DFT results

formula, space group, functional, remark, result
ordered In0.5Ga0.5N, Pmc2_1, HSE06 + spin-orbit coupling, -, "undoped Seebeck coefficient (a, 900 K) -620 μV/K; undoped Seebeck coefficient (b, 900 K) -741 μV/K; undoped Seebeck coefficient (c, 900 K) -762 μV/K"
SrAg2SiSe4, I222, HSE06 + spin-orbit coupling, -, "undoped Seebeck coefficient (a, 600 K) -228 μV/K; undoped Seebeck coefficient (a, 900 K) -156 μV/K; undoped Seebeck coefficient (b, 600 K) -55 μV/K; undoped Seebeck coefficient (b, 900 K) -12 μV/K; undoped Seebeck coefficient (c, 600 K) -238 μV/K; undoped Seebeck coefficient (c, 900 K) -162 μV/K"
Ba2S3, I4_1md, r2SCAN + spin-orbit coupling, -, undoped Seebeck coefficient (900 K) -472 μV/K
BaSb, P-62m, r2SCAN + spin-orbit coupling, "The undoped crystal's own electrons and holes change the coefficient by 10 μV/K or more up to 10¹⁹ per cm³ at 600 K and up to 10²⁰ at 900 K, and the second set's often at heavier doping and lower temperature too. Those values, of which some even have their sign reversed, hang on the gap, and on giving electrons and holes the same relaxation time. r2SCAN usually makes a gap too narrow. HSE06 gives these bands a gap of 0.51 eV", undoped Seebeck coefficient (300 K) -325 μV/K; undoped Seebeck coefficient (600 K) -247 μV/K; undoped Seebeck coefficient (900 K) -238 μV/K